Calculated properties

low-density amorphous InGaZnO₄ (5.24 g/cm³), O atom (bonded to 2 In and 2 Zn at 1.93 to 2.18 Å), pristine, quenched model 8 by HSE06 on r2SCAN geometries (remark: such values missed their lab check; a learned potential made the glass; the sign means little, as η is near 1) => ¹⁷O quadrupole coupling constant (C_Q) 1.24 MHz